Simulation summary

| Crystal | Symmetry | Theory | Remark | Bulk modulus divided by modulus of rigidity | vl [km/s] | Shear sound velocity [km/s] | Average elastic wave velocity vm [km/s] | Debye characteristic temperature [K] | κ_min [W/m-K] |
|---|---|---|---|---|---|---|---|---|---|
| LaAl | #57 | DFT (r2SCAN) | metallic, and in good metals electrons carry most of the heat | 1.58 | 4.43 | 2.60 | 2.88 | 287 | 0.60 |
| CaPt2Zn3 | #191 | DFT (r2SCAN) | metallic, and in good metals electrons carry most of the heat | 3.15 | 4.06 | 1.92 | 2.16 | 247 | 0.65 |
| CaMg2P2 | #164 | DFT (r2SCAN) | - | 1.34 | 7.27 | 4.45 | 4.91 | 525 | 1.2 |
| LaThN2I | #11 | r2SCAN+rVV10 | - | 3.19 | 3.30 | 1.55 | 1.75 | 176 | 0.41 |
| C4H3Cl4O4Rb | #2 | r2SCAN+rVV10 | - | 1.98 | 3.14 | 1.72 | 1.92 | 231 | 0.60 |
| WPt5Cu4 | P4/mmm | DFT (r2SCAN) | metallic, and in good metals electrons carry most of the heat | 2.78 | 4.44 | 2.19 | 2.46 | 305 | 0.85 |
| La3Co4Ni2 | C2/m | DFT (r2SCAN) | metallic, and in good metals electrons carry most of the heat | 2.85 | 4.16 | 2.03 | 2.28 | 252 | 0.63 |
| Ba3As2P | P-62m | r2SCAN+rVV10 | - | 2.07 | 3.69 | 2.00 | 2.23 | 204 | 0.40 |